Relaxed structures from a DFT study of Pd on In's site in InAl7N8 (Cm)

They can include metastable forms and reference structures, such as a clean host or a free molecule. Learned potentials proposed many of the starting structures, and made any amorphous part.

A periodic cell (Al28In3N32Pd, charge -1, atomic moments summing to 1.6 μB), relaxed in r2SCAN with forces of up to 0.13 eV/Å left:
64
Lattice="-5.0701 6.3149 5.4776 5.0701 6.3149 -5.4776 -5.1002 6.3149 -5.4806" pbc="T T T"
Al -0.024 11.059 -8.203
N -0.732 9.48 -7.438
Al -2.619 9.477 -7.307
Al -2.51 12.63 -7.296
N -0.592 12.63 -7.265
Al -2.619 15.783 -7.307
N -2.945 6.315 -5.46
N 1.886 6.315 -5.456
N -3.162 9.476 -5.451
In 0.006 9.455 -5.487
N 2.119 9.457 -5.467
In -5.083 12.63 -5.479
N -2.97 12.63 -5.461
N -3.162 15.783 -5.451
Al -0.068 6.314 -5.444
Al -5.11 9.422 -5.447
Al -0.031 12.63 -5.423
Al -5.11 15.837 -5.446
N -0.686 7.785 -4.458
Al -2.582 7.879 -4.523
Al 2.565 7.867 -4.527
N -5.747 10.924 -4.482
Al -2.536 11.047 -4.516
N -0.656 11.141 -4.476
Al -2.536 14.212 -4.516
N -5.747 14.335 -4.482
N -5.747 7.998 -4.43
N -5.748 17.26 -4.429
N -3.18 4.717 -2.695
Al -0.02 4.753 -2.724
N 1.896 4.763 -2.711
Al -5.094 7.885 -2.726
N -3.18 7.913 -2.696
Al -0.02 7.877 -2.723
N 1.897 7.868 -2.711
Al -5.114 11.025 -2.731
N -3.202 11.026 -2.714
Al -0.019 11.081 -2.71
Al -5.114 14.234 -2.73
N -3.202 14.234 -2.714
N -0.771 12.63 -2.087
N -0.715 6.315 -1.954
N -5.802 9.464 -1.962
Al -2.498 3.153 -1.824
N -0.58 3.161 -1.819
Al -2.603 6.315 -1.821
Al -2.497 9.477 -1.824
N -0.58 9.47 -1.818
Al -7.627 12.63 -1.812
N -5.683 12.63 -1.833
Al -2.601 12.63 -1.831
N -3.143 6.315 0.035
In -5.064 9.489 -0.011
N -2.951 9.488 0.01
Al -2.526 4.724 0.954
N -5.726 7.804 1.001
Al -2.525 7.906 0.954
Al -7.653 11.066 0.955
Al -2.505 11.078 0.951
N -5.756 11.159 1.019
N -3.167 4.744 2.756
Al -5.089 7.864 2.768
N -3.167 7.886 2.755
Pd -5.064 6.314 5.385

A periodic cell (Al28In3N32Pd, charge +1, atomic moments summing to 1.6 μB), relaxed in r2SCAN with forces of up to 0.12 eV/Å left:
64
Lattice="-5.0701 6.3149 5.4776 5.0701 6.3149 -5.4776 -5.1002 6.3149 -5.4806" pbc="T T T"
Al -0.008 11.055 -8.179
N -0.727 9.488 -7.45
Al -2.613 9.484 -7.314
Al -2.515 12.63 -7.306
N -0.591 12.63 -7.281
Al -2.613 15.775 -7.315
N -3.115 6.308 -5.455
Al -0.043 6.314 -5.451
N 1.927 6.315 -5.453
Al -5.091 9.482 -5.475
N -3.157 9.488 -5.459
In -0.011 9.47 -5.483
N 2.11 9.458 -5.464
In -5.083 12.63 -5.487
N -2.972 12.629 -5.475
Al -5.087 15.776 -5.476
N -3.155 15.769 -5.459
Al -0.024 12.63 -5.424
N -0.715 7.772 -4.485
Al -2.596 7.922 -4.507
Al 2.538 7.886 -4.527
N -5.714 8.003 -4.477
N -5.748 10.928 -4.474
Al -2.54 11.062 -4.52
Al -2.539 14.197 -4.52
N -5.747 14.333 -4.475
N -5.703 17.259 -4.476
N -0.66 11.162 -4.447
N -3.18 4.713 -2.698
Al -0.028 4.763 -2.738
N 1.901 4.76 -2.731
Al -5.082 7.89 -2.706
N -3.182 7.917 -2.698
Al -0.029 7.867 -2.739
N 1.899 7.87 -2.731
Al -5.11 11.029 -2.726
N -3.185 11.044 -2.707
Al 0.006 11.045 -2.71
Al -5.11 14.231 -2.726
N -3.186 14.217 -2.708
N -0.714 6.315 -1.963
N -5.796 9.458 -1.971
N -0.688 12.633 -1.952
Al -7.629 12.628 -1.854
Al -2.498 3.151 -1.82
N -0.577 3.17 -1.824
Al -2.598 6.315 -1.819
Al -2.498 9.479 -1.82
N -0.577 9.461 -1.824
N -5.702 12.63 -1.811
Al -2.613 12.631 -1.824
N -3.142 6.315 0.032
In -5.079 9.474 -0.006
N -2.956 9.489 0.015
Pd -0.026 12.622 -0.003
Al -2.528 4.729 0.95
N -5.729 7.783 1.031
Al -2.527 7.901 0.951
Al -7.663 11.018 0.971
Al -2.532 11.061 0.951
N -5.782 11.171 0.993
N -3.163 4.743 2.761
Al -5.064 7.903 2.767
N -3.163 7.887 2.763

A periodic cell (Al28In3N32Pd, charge +3), relaxed in r2SCAN with forces of up to 0.22 eV/Å left:
64
Lattice="-5.0701 6.3149 5.4776 5.0701 6.3149 -5.4776 -5.1002 6.3149 -5.4806" pbc="T T T"
Al 0.011 11.073 -8.148
N -0.722 9.507 -7.469
Al -2.607 9.499 -7.324
Al -2.523 12.64 -7.304
N -0.593 12.639 -7.288
Al -2.607 15.78 -7.324
N -3.139 6.324 -5.459
Al -0.046 6.325 -5.459
N 1.904 6.324 -5.455
Pd 5.041 6.325 -5.478
Al -5.063 9.534 -5.517
N -3.15 9.498 -5.466
In -0.019 9.492 -5.489
N 2.11 9.468 -5.466
In -5.09 12.64 -5.49
N -2.983 12.64 -5.478
Al -5.063 15.745 -5.515
N -3.151 15.781 -5.466
N -0.708 7.786 -4.498
N -5.705 7.937 -4.537
Al 2.467 7.889 -4.536
Al -2.571 7.965 -4.498
N -5.746 10.919 -4.473
Al -2.545 11.082 -4.521
Al -2.546 14.198 -4.521
N -5.746 14.359 -4.471
N -5.705 17.342 -4.537
N -0.663 11.189 -4.432
N -3.178 4.726 -2.708
Al -0.026 4.78 -2.744
N 1.905 4.77 -2.736
Al -5.059 7.891 -2.67
N -3.179 7.924 -2.709
Al -0.026 7.87 -2.744
N 1.905 7.881 -2.736
Al -5.098 11.037 -2.726
Al 0.031 11.005 -2.729
N -3.173 11.053 -2.708
Al -5.098 14.243 -2.724
N -3.173 14.225 -2.707
N -0.709 6.325 -1.964
N -5.792 9.458 -1.992
Al -7.603 12.639 -1.894
Al -2.498 3.164 -1.824
N -0.575 3.183 -1.83
Al -2.587 6.325 -1.82
Al -2.497 9.486 -1.824
N -0.575 9.467 -1.829
N -5.696 12.639 -1.815
Al -2.676 12.639 -1.811
N -0.664 12.64 -1.842
N -3.137 6.325 0.029
In -5.089 9.472 -0.013
N -2.96 9.496 0.011
Al -5.083 6.326 0.052
Al -2.53 4.74 0.947
Al -2.53 7.91 0.947
Al -2.603 11.074 0.942
N -5.733 7.777 1.047
Al -7.641 10.999 0.98
N -5.778 11.179 0.979
Al -5.038 7.959 2.749
N -3.158 4.753 2.764
N -3.158 7.896 2.765

A periodic cell (Al28In3N32Pd, charge -3), relaxed in r2SCAN with forces of up to 0.15 eV/Å left:
64
Lattice="-5.0701 6.3149 5.4776 5.0701 6.3149 -5.4776 -5.1002 6.3149 -5.4806" pbc="T T T"
Al -0.048 11.075 -8.251
N -0.729 9.496 -7.43
Al -2.611 9.49 -7.317
Al -2.502 12.64 -7.295
N -0.588 12.64 -7.254
Al -2.612 15.789 -7.317
N -3.145 9.5 -5.454
In 0.008 9.495 -5.478
N 2.109 9.461 -5.491
In -5.077 12.639 -5.482
N -2.962 12.64 -5.457
N -3.145 15.779 -5.453
N -2.626 6.324 -5.426
Al -0.246 6.324 -5.444
N 1.783 6.325 -5.449
Al -5.113 9.363 -5.446
Al -0.026 12.639 -5.403
Al -5.113 15.916 -5.445
Al 2.564 7.849 -4.552
Al -2.57 7.901 -4.523
N -5.734 10.925 -4.513
Al -2.525 11.064 -4.499
Al -2.525 14.216 -4.499
N -5.734 14.354 -4.514
N -0.663 7.851 -4.423
N -5.793 8.004 -4.441
N -0.645 11.166 -4.434
N -5.792 17.276 -4.442
Al -5.119 7.89 -2.773
N -3.192 4.726 -2.701
Al -0.009 4.749 -2.71
N 1.898 4.78 -2.699
N -3.192 7.924 -2.701
Al -0.009 7.901 -2.71
N 1.898 7.87 -2.699
Al -5.14 11.03 -2.749
N -3.236 11.023 -2.724
Al -5.14 14.249 -2.749
N -3.236 14.257 -2.723
Al -0.009 11.138 -2.61
N -0.909 12.639 -2.074
N -0.717 6.325 -1.96
N -5.8 9.468 -1.952
N -5.697 12.64 -1.893
Al -2.504 3.157 -1.833
N -0.589 3.174 -1.812
Al -2.61 6.325 -1.837
Al -2.504 9.492 -1.833
N -0.589 9.476 -1.811
Al -7.708 12.64 -1.803
Al -2.689 12.639 -1.797
Pd -9.814 12.643 -0.349
N -3.134 6.325 0.023
In -5.062 9.469 0
N -2.96 9.504 -0.013
Al -2.508 4.715 0.928
Al -2.508 7.935 0.929
Al -2.505 11.116 0.926
N -5.714 7.798 1.043
Al -7.64 11.063 0.955
N -5.734 11.113 1.055
N -3.144 4.723 2.706
N -3.144 7.927 2.707
Al -5.079 7.826 2.869

A periodic cell (Al28In3N32Pd, charge -2, atomic moments summing to 0.8 μB), relaxed in r2SCAN with forces of up to 0.14 eV/Å left:
64
Lattice="-5.0701 6.3149 5.4776 5.0701 6.3149 -5.4776 -5.1002 6.3149 -5.4806" pbc="T T T"
Al -0.033 11.069 -8.231
N -0.741 9.492 -7.439
Al -2.624 9.478 -7.299
Al -2.503 12.63 -7.295
N -0.588 12.632 -7.263
Al -2.613 15.776 -7.312
In 0.001 9.476 -5.48
N 2.107 9.46 -5.478
In -5.081 12.643 -5.479
N -2.966 12.627 -5.457
Al -5.102 15.877 -5.457
N -2.802 6.308 -5.413
Al -0.121 6.316 -5.432
N 1.833 6.319 -5.448
Al -5.124 9.4 -5.429
N -3.158 9.484 -5.443
Al -0.03 12.627 -5.413
N -3.145 15.77 -5.45
Al -2.576 7.884 -4.511
Al 2.587 7.859 -4.543
N -5.766 8.004 -4.454
N -5.744 10.939 -4.494
Al -2.53 11.051 -4.497
Al -2.536 14.207 -4.507
N -5.748 14.349 -4.491
N -5.756 17.275 -4.455
N -0.676 7.811 -4.446
N -0.647 11.152 -4.441
Al -5.114 7.888 -2.771
N -3.185 4.718 -2.696
Al -0.009 4.749 -2.714
N 1.904 4.763 -2.706
N -3.189 7.915 -2.692
Al -0.013 7.883 -2.722
N 1.898 7.861 -2.706
Al -5.128 11.022 -2.738
N -3.225 11.019 -2.709
Al -5.13 14.246 -2.737
N -3.229 14.249 -2.718
Al -0.016 11.112 -2.628
N -0.878 12.651 -2.086
N -0.715 6.316 -1.957
N -5.8 9.463 -1.956
Al -2.507 3.155 -1.823
N -0.586 3.169 -1.812
Al -2.607 6.319 -1.826
Al -2.504 9.475 -1.82
N -0.591 9.456 -1.818
Al -7.637 12.609 -1.788
N -5.681 12.633 -1.848
Al -2.667 12.638 -1.811
N -3.142 6.318 0.035
In -5.061 9.476 -0.011
N -2.955 9.489 0.012
Al -2.52 4.718 0.946
Al -2.501 11.099 0.934
N -5.725 7.797 1.016
Al -2.525 7.91 0.958
Al -7.632 11.055 0.961
N -5.733 11.132 1.04
N -3.149 4.73 2.738
Al -5.114 7.861 2.797
N -3.177 7.881 2.765
Pd -4.863 6.17 5.185

A periodic cell (Al28In3N32Pd, atomic moments summing to 2.4 μB), relaxed in r2SCAN with forces of up to 0.12 eV/Å left:
64
Lattice="-5.0701 6.3149 5.4776 5.0701 6.3149 -5.4776 -5.1002 6.3149 -5.4806" pbc="T T T"
Al -0.024 11.055 -8.204
N -0.73 9.485 -7.448
Al -2.617 9.48 -7.312
Al -2.515 12.63 -7.303
N -0.593 12.63 -7.278
Al -2.617 15.779 -7.312
N -2.964 6.315 -5.472
N 1.886 6.315 -5.453
Al -5.104 9.453 -5.46
N -3.159 9.482 -5.455
In -0.006 9.476 -5.485
N 2.108 9.462 -5.47
In -5.087 12.63 -5.486
N -2.974 12.63 -5.469
Al -5.104 15.806 -5.46
N -3.159 15.778 -5.455
Al -0.061 6.315 -5.448
Al -0.027 12.63 -5.425
N -0.686 7.788 -4.47
Al -2.571 7.897 -4.525
Al 2.535 7.874 -4.533
N -5.753 7.996 -4.47
N -5.748 10.925 -4.477
Al -2.542 11.056 -4.517
Al -2.542 14.204 -4.517
N -5.748 14.334 -4.477
N -5.754 17.263 -4.47
N -0.662 11.163 -4.447
N -3.185 4.716 -2.709
Al -0.022 4.756 -2.73
N 1.897 4.76 -2.719
Al -5.094 7.889 -2.727
N -3.185 7.913 -2.709
Al -0.022 7.874 -2.73
N 1.897 7.87 -2.719
Al -5.106 11.027 -2.729
N -3.19 11.035 -2.71
Al -0.007 11.064 -2.698
Al -5.107 14.232 -2.729
N -3.19 14.224 -2.71
N -0.718 6.315 -1.962
N -5.8 9.46 -1.97
N -0.728 12.63 -1.955
Al -2.501 3.156 -1.825
N -0.58 3.164 -1.819
Al -2.606 6.315 -1.827
Al -2.501 9.474 -1.825
N -0.58 9.465 -1.819
Al -7.606 12.63 -1.833
N -5.678 12.63 -1.83
Al -2.617 12.63 -1.812
N -3.144 6.315 0.031
In -5.076 9.469 -0.008
N -2.962 9.482 0.008
Pd -10.137 12.63 -0.022
Al -2.535 11.07 0.945
Al -2.528 4.727 0.952
N -5.732 7.782 1.031
Al -2.528 7.903 0.952
Al -7.641 11.048 0.953
N -5.756 11.157 1.008
N -3.166 4.747 2.761
Al -5.077 7.881 2.78
N -3.166 7.883 2.761

A periodic cell (Al28In3N32Pd, charge +2, atomic moments summing to 0.8 μB), relaxed in r2SCAN:
64
Lattice="-5.0701 6.3149 5.4776 5.0701 6.3149 -5.4776 -5.1002 6.3149 -5.4806" pbc="T T T"
Al 0.006 11.071 -8.152
N -0.724 9.499 -7.46
Al -2.611 9.487 -7.317
Al -2.518 12.63 -7.297
N -0.591 12.63 -7.266
Al -2.611 15.772 -7.317
N -3.149 6.315 -5.463
Al -0.052 6.315 -5.456
N 1.918 6.315 -5.46
N 2.118 9.447 -5.46
Al -5.073 9.481 -5.492
N -3.155 9.483 -5.46
In -0.01 9.469 -5.487
In -5.087 12.63 -5.477
N -2.979 12.63 -5.47
Al -5.073 15.778 -5.491
N -3.155 15.776 -5.46
Al -0.017 12.63 -5.418
N -0.717 7.772 -4.487
N -5.704 7.921 -4.477
Al -2.592 7.93 -4.5
Al 2.502 7.873 -4.521
N -5.745 10.902 -4.475
Al -2.542 11.063 -4.52
Al -2.542 14.196 -4.519
N -5.745 14.357 -4.475
N -5.704 17.338 -4.476
N -0.66 11.162 -4.446
N -3.175 4.714 -2.693
Al -0.031 4.766 -2.736
N 1.897 4.762 -2.727
Al -5.064 7.874 -2.675
N -3.175 7.916 -2.694
Al -0.031 7.864 -2.736
N 1.898 7.868 -2.727
Al -5.107 11.022 -2.726
N -3.183 11.042 -2.707
Al 0.023 11.024 -2.728
Al -5.107 14.237 -2.726
N -3.183 14.218 -2.707
N -0.71 6.315 -1.955
N -5.794 9.445 -1.983
Al -7.627 12.63 -1.87
N -0.677 12.63 -1.946
Al -2.496 3.147 -1.819
N -0.574 3.162 -1.823
Al -2.588 6.315 -1.812
Al -2.496 9.483 -1.818
N -0.574 9.468 -1.823
N -5.704 12.63 -1.817
Al -2.638 12.63 -1.83
N -3.135 6.315 0.037
In -5.08 9.475 -0.01
N -2.952 9.497 0.018
Pd -0.065 12.629 -0.027
Al -2.527 4.724 0.949
Al -2.527 7.905 0.949
N -5.73 7.783 1.032
Al -7.662 11.015 0.978
Al -2.568 11.071 0.957
N -5.787 11.173 0.99
Al -5.047 7.921 2.749
N -3.157 4.74 2.759
N -3.157 7.89 2.759

A periodic cell (Al28In3N32Pd, charge -3), relaxed in r2SCAN with forces of up to 0.19 eV/Å left:
64
Lattice="-5.0701 6.3149 5.4776 5.0701 6.3149 -5.4776 -5.1002 6.3149 -5.4806" pbc="T T T"
Al -0.043 11.081 -8.259
N -0.724 9.485 -7.438
Al -2.61 9.483 -7.303
Al -2.513 12.633 -7.283
Al -2.615 15.779 -7.3
N -0.599 12.629 -7.24
In -0.035 9.473 -5.469
N 2.071 9.46 -5.473
In -5.083 12.621 -5.466
Al -0.289 6.307 -5.442
N 1.773 6.313 -5.443
Pd -4.67 6.493 -5.363
Al -5.107 9.341 -5.432
N -3.139 9.512 -5.447
N -2.969 12.635 -5.444
Al -0.028 12.63 -5.398
N -3.157 15.766 -5.441
Al -5.123 15.888 -5.427
Al -2.647 7.843 -4.548
Al 2.496 7.846 -4.532
N -5.74 10.907 -4.496
Al -2.527 11.057 -4.492
Al -2.527 14.209 -4.49
N -5.738 14.337 -4.496
N -0.703 7.832 -4.407
N -5.883 8.045 -4.4
N -0.652 11.163 -4.429
N -5.807 17.256 -4.445
Al -5.11 7.863 -2.774
N -3.186 4.715 -2.687
Al -0.015 4.736 -2.69
N 1.892 4.769 -2.688
N -3.182 7.923 -2.668
Al -0.036 7.89 -2.697
N 1.869 7.865 -2.678
Al -5.104 11.012 -2.744
N -3.198 11.023 -2.703
Al -5.102 14.241 -2.744
N -3.197 14.241 -2.703
Al -0.03 11.12 -2.631
N -0.791 12.622 -1.954
N -0.724 6.31 -1.94
N -5.797 9.46 -1.944
Al -7.604 12.624 -1.865
N -5.651 12.629 -1.922
Al -2.505 3.156 -1.81
N -0.589 3.155 -1.793
Al -2.613 6.317 -1.819
Al -2.498 9.48 -1.813
N -0.584 9.478 -1.794
Al -2.609 12.63 -1.767
N -7.609 12.58 -0.059
N -3.138 6.313 0.046
In -5.067 9.46 0.011
N -2.965 9.49 0.011
Al -2.521 4.699 0.949
Al -2.52 11.11 0.939
Al -2.516 7.922 0.95
Al -7.653 11.058 0.951
N -5.719 7.782 1.056
N -5.738 11.092 1.079
N -3.169 4.73 2.742
N -3.159 7.896 2.742
Al -5.092 7.82 2.869

A periodic cell (Al28In3N32Pd, charge -3), relaxed in r2SCAN with forces of up to 0.16 eV/Å left:
64
Lattice="-5.0701 6.3149 5.4776 5.0701 6.3149 -5.4776 -5.1002 6.3149 -5.4806" pbc="T T T"
Al -0.037 11.073 -8.261
N -0.719 9.485 -7.439
Al -2.603 9.48 -7.315
Al -2.498 12.63 -7.294
N -0.584 12.629 -7.252
Al -2.604 15.78 -7.313
N 1.784 6.315 -5.45
N -3.136 9.498 -5.455
In -0.002 9.481 -5.48
N 2.101 9.457 -5.487
In -5.071 12.626 -5.479
N -2.957 12.631 -5.455
N -3.14 15.765 -5.453
Al -0.267 6.312 -5.449
Al -5.104 9.347 -5.444
Al -0.017 12.63 -5.405
Al -5.107 15.903 -5.441
Al 2.542 7.842 -4.548
Al -2.593 7.868 -4.544
N -5.728 10.911 -4.51
Al -2.517 11.053 -4.501
Al -2.516 14.207 -4.5
N -5.727 14.344 -4.51
N -0.668 7.843 -4.416
N -5.825 8.014 -4.43
N -0.64 11.161 -4.435
N -5.802 17.258 -4.445
Al -5.108 7.871 -2.78
Al -5.11 11.016 -2.753
Al -5.109 14.241 -2.753
N -3.18 4.716 -2.7
Al -0.004 4.737 -2.704
N 1.902 4.768 -2.696
N -3.18 7.914 -2.698
Al -0.011 7.891 -2.706
N 1.895 7.862 -2.693
N -3.205 11.017 -2.719
N -3.205 14.242 -2.718
Al -0.014 11.124 -2.624
N -0.712 6.314 -1.955
N -5.789 9.46 -1.956
N -0.831 12.626 -2.004
N -5.662 12.629 -1.921
Al -2.495 3.152 -1.828
N -0.58 3.159 -1.807
Al -2.603 6.315 -1.834
Al -2.493 9.478 -1.83
N -0.578 9.473 -1.806
Al -7.639 12.628 -1.838
Al -2.635 12.629 -1.784
Pd -9.751 12.687 -0.107
N -3.126 6.314 0.029
In -5.06 9.458 0
N -2.958 9.489 -0.009
N -7.604 12.614 -0.015
Al -2.506 4.703 0.936
Al -2.504 7.924 0.935
Al -7.643 11.061 0.942
Al -2.512 11.106 0.927
N -5.708 7.783 1.047
N -5.727 11.096 1.064
N -3.151 4.727 2.724
N -3.146 7.902 2.722
Al -5.079 7.819 2.864

A periodic cell (Al28In3N32Pd, charge -1, atomic moments summing to 1.6 μB), relaxed in r2SCAN with forces of up to 0.14 eV/Å left:
64
Lattice="-5.0701 6.3149 5.4776 5.0701 6.3149 -5.4776 -5.1002 6.3149 -5.4806" pbc="T T T"
Al -0.037 11.075 -8.244
N -0.733 9.499 -7.457
Al -2.621 9.488 -7.314
Al -2.511 12.64 -7.303
N -0.591 12.64 -7.278
Al -2.621 15.792 -7.314
N -2.755 6.325 -5.469
N 1.827 6.325 -5.457
Al -5.118 9.426 -5.454
N -3.159 9.487 -5.455
In -0.002 9.498 -5.495
N 2.106 9.476 -5.478
In -5.094 12.64 -5.485
N -2.98 12.64 -5.468
N -3.159 15.792 -5.455
Al -5.118 15.853 -5.454
Al -0.134 6.325 -5.445
Al -0.031 12.639 -5.428
Al 2.531 7.863 -4.552
N -0.656 7.832 -4.45
Al -2.543 7.899 -4.528
N -5.784 7.978 -4.488
N -5.75 10.927 -4.488
Al -2.545 11.063 -4.516
Al -2.545 14.217 -4.516
N -5.75 14.352 -4.488
N -5.784 17.301 -4.488
N -0.665 11.176 -4.449
Al -5.106 7.889 -2.766
N -3.187 4.728 -2.715
Al -0.009 4.756 -2.722
N 1.901 4.772 -2.713
N -3.187 7.922 -2.715
Al -0.009 7.894 -2.722
N 1.901 7.878 -2.713
Al -5.107 11.032 -2.741
N -3.201 11.034 -2.717
Al -0.032 11.102 -2.678
Al -5.107 14.248 -2.741
N -3.201 14.246 -2.717
N -0.717 6.325 -1.966
N -5.803 9.465 -1.98
N -5.662 12.64 -1.868
N -0.792 12.64 -1.949
Al -2.503 3.167 -1.83
N -0.582 3.17 -1.817
Al -2.607 6.325 -1.836
Al -2.503 9.482 -1.83
N -0.583 9.479 -1.817
Al -7.591 12.64 -1.832
Al -2.638 12.64 -1.8
Pd -9.955 12.639 -0.059
N -3.145 6.325 0.026
In -5.072 9.466 -0.018
N -2.964 9.489 0
Al -2.531 4.733 0.95
Al -2.531 7.917 0.95
Al -7.613 11.065 0.95
Al -2.539 11.101 0.926
N -5.735 7.788 1.029
N -5.726 11.132 1.027
N -3.175 4.76 2.756
Al -5.102 7.862 2.8
N -3.175 7.891 2.756

A periodic cell (Al28In3N32Pd, charge -2, atomic moments summing to 0.8 μB), relaxed in r2SCAN with forces of up to 0.13 eV/Å left:
64
Lattice="-5.0701 6.3149 5.4776 5.0701 6.3149 -5.4776 -5.1002 6.3149 -5.4806" pbc="T T T"
Al -0.038 11.08 -8.252
N -0.732 9.487 -7.452
Al -2.621 9.476 -7.315
Al -2.516 12.63 -7.296
N -0.601 12.63 -7.259
Al -2.621 15.784 -7.315
Al -0.192 6.315 -5.459
N 1.802 6.315 -5.459
N -3.165 9.477 -5.454
In -0.008 9.48 -5.494
N 2.098 9.459 -5.479
In -5.093 12.63 -5.48
N -2.98 12.63 -5.459
N -3.165 15.783 -5.454
Al -5.129 9.387 -5.446
Al -0.036 12.63 -5.419
Al -5.129 15.872 -5.446
Pd -4.767 6.315 -5.318
Al 2.518 7.845 -4.545
Al -2.569 7.872 -4.533
N -5.826 7.989 -4.451
N -5.749 10.914 -4.497
Al -2.54 11.049 -4.51
N -0.662 11.156 -4.455
Al -2.54 14.21 -4.51
N -5.749 14.345 -4.497
N -5.826 17.27 -4.451
N -0.668 7.825 -4.437
Al -5.108 7.865 -2.775
N -3.181 4.712 -2.7
Al -0.021 4.742 -2.712
N 1.884 4.764 -2.7
N -3.181 7.917 -2.7
Al -0.021 7.888 -2.712
N 1.884 7.866 -2.7
Al -5.103 11.018 -2.748
N -3.198 11.023 -2.716
Al -0.034 11.116 -2.666
Al -5.103 14.241 -2.748
N -3.198 14.237 -2.716
N -0.724 6.315 -1.958
N -5.802 9.457 -1.974
N -0.769 12.63 -1.974
Al -7.596 12.63 -1.87
N -5.656 12.63 -1.906
Al -2.501 3.151 -1.827
N -0.584 3.153 -1.812
Al -2.613 6.315 -1.83
Al -2.501 9.479 -1.827
N -0.584 9.477 -1.812
Al -2.592 12.63 -1.793
N -7.725 12.63 -0.055
N -3.145 6.315 0.031
In -5.078 9.464 -0.016
N -2.972 9.486 -0.002
Al -2.53 4.712 0.943
Al -2.53 7.918 0.943
Al -7.64 11.073 0.945
Al -2.552 11.1 0.933
N -5.732 7.788 1.023
N -5.738 11.12 1.041
N -3.172 4.74 2.738
N -3.172 7.89 2.738
Al -5.104 7.828 2.812

A periodic cell (Al56In7N64Pd, charge -1, atomic moments summing to 1.6 μB), relaxed in r2SCAN:
128
Lattice="-10.1702 -6.3149 -0.003 10.1702 -6.3149 0.003 0.0301 -6.3149 10.9582" pbc="T T T"
In -5.079 -9.474 0.004
N -2.966 -9.483 0.008
Al -0.023 -9.521 0.035
N 1.929 -9.472 0.031
N -8.021 -6.314 0.024
Al -5.131 -6.315 0.041
N -3.163 -6.315 0.031
In -0.005 -6.315 0.006
N 2.106 -6.315 0.01
Al 5.054 -6.314 0.038
N 6.991 -6.314 0.021
In -5.079 -3.156 0.004
N 1.929 -3.158 0.03
N -2.967 -3.147 0.009
Al -0.023 -3.108 0.033
Al -2.506 -11.076 0.947
Al 7.663 -7.867 0.949
Al 2.517 -11.067 0.961
N -0.649 -10.952 1.044
N -0.658 -8.022 1.007
Al -7.653 -7.877 0.958
Al -2.536 -7.904 0.953
Al 2.539 -7.896 0.956
N -5.751 -7.787 1.021
N 4.416 -7.779 1.019
N 4.416 -4.85 1.02
N -5.751 -4.843 1.021
Al -2.535 -4.725 0.953
Al 2.538 -4.734 0.956
N -0.657 -4.607 1.006
N -0.65 -1.675 1.039
Al 0.003 -14.195 2.743
Al 0.004 -11.062 2.745
N -3.182 -11.075 2.761
Al 5.077 -11.068 2.759
N 1.919 -11.033 2.784
N -8.252 -7.911 2.78
Al -5.093 -7.877 2.756
N -3.174 -7.879 2.765
Al -0.013 -7.924 2.752
N 1.904 -7.914 2.767
Al 5.077 -7.873 2.757
N 6.989 -7.87 2.763
N -3.175 -4.751 2.764
Al 5.077 -4.756 2.757
Al -0.013 -4.706 2.751
N 1.905 -4.716 2.767
N -0.704 -9.486 3.52
N -5.784 -6.315 3.531
N 4.371 -6.315 3.527
N -0.705 -3.142 3.517
Al -2.591 -9.482 3.648
Al -2.487 -12.63 3.653
N -0.571 -12.63 3.69
Al 2.494 -12.63 3.66
Al -7.577 -9.47 3.655
N -5.654 -9.474 3.666
Al 2.594 -9.474 3.659
N 4.516 -9.47 3.668
Al 7.579 -9.463 3.65
Al -2.489 -6.315 3.653
N -0.57 -6.314 3.655
Al 2.481 -6.315 3.653
N -2.958 -12.63 5.486
Al -0.01 -12.63 5.525
N 1.944 -12.63 5.516
In -10.146 -9.459 5.464
N -8.034 -9.47 5.487
Al -5.094 -9.474 5.517
N -3.143 -9.475 5.504
In 0.025 -9.486 5.469
N 2.137 -9.475 5.49
Al 5.077 -9.47 5.519
N 7.028 -9.469 5.506
In -5.056 -6.315 5.486
N -2.946 -6.315 5.488
Al -0.012 -6.315 5.517
N 1.944 -6.315 5.504
In 5.102 -6.315 5.479
Al -2.525 -14.206 6.438
Al 2.562 -14.211 6.441
Al -7.612 -11.05 6.437
Al -2.525 -11.053 6.438
Al 7.658 -11.05 6.443
Al 2.562 -11.049 6.441
Al -2.511 -7.894 6.44
Al 2.558 -7.894 6.44
N -0.647 -14.094 6.501
N -0.647 -11.167 6.502
N -5.731 -10.938 6.495
N 4.44 -10.937 6.497
N -5.731 -8.008 6.494
N 4.44 -8.006 6.497
N -0.635 -7.799 6.473
N -0.636 -4.831 6.474
N -3.169 -14.227 8.245
Al 0 -14.195 8.243
N 1.918 -14.192 8.248
Al 5.087 -14.23 8.241
N -8.248 -11.064 8.236
Al 0 -11.066 8.243
N 1.918 -11.069 8.248
Al -5.088 -11.038 8.241
N -3.169 -11.034 8.246
Al 5.087 -11.03 8.241
N 6.993 -11.026 8.242
N -3.178 -7.92 8.238
Al 0.001 -7.861 8.243
N 1.923 -7.881 8.239
Al 5.082 -7.907 8.244
Al 0 -4.771 8.244
N -0.747 -6.317 8.881
N -0.7 -12.63 9.007
N -5.784 -9.474 9.007
N 4.387 -9.471 9.009
Al -2.479 -15.793 9.135
N -0.562 -15.786 9.138
Al 2.496 -15.794 9.139
N -5.656 -12.63 9.145
Al -2.591 -12.63 9.136
Al 2.6 -12.63 9.138
N 4.517 -12.63 9.142
Al 7.598 -12.631 9.129
Al -2.479 -9.467 9.135
N -0.562 -9.474 9.137
Al 2.496 -9.466 9.139
Al -7.604 -12.63 9.154
Pd 0.041 -6.311 10.866
